With r²SCAN, we obtain for Sc₄P₃S in No. 65 (biaxially strained by -0.8% in the (100) plane) a distance from scandium to the furthest atom in its first coordination sphere of 2.671 Å and a (100) out-of-plane strain of 0.463 %.